{"formula": "tetragonal WSi2 (tungsten silicide)", "sg": "I4/mmm", "case": "C11b structure, in shear on (010) along [100], other stresses relaxed", "xc": "r2SCAN meta-GGA", "strain normal to the plane (at 1.4% shear strain) [%]": 0.0, "strain normal to the plane (at 3.5% shear strain) [%]": 0.1, "strain normal to the plane (at 7% shear strain) [%]": 0.4, "strain normal to the plane (at 10.5% shear strain) [%]": 1.0, "strain normal to the plane (at 14% shear strain) [%]": 1.8}
{"formula": "gas-phase dissociation GaMe2(OCH2CF3) → GaMe2 + OCH2CF3", "xc": "ωB97M-V//ωB97X-D3(BJ)", "remark": "not checked against measurements", "bond dissociation energy at 0 K [eV]": 4.29}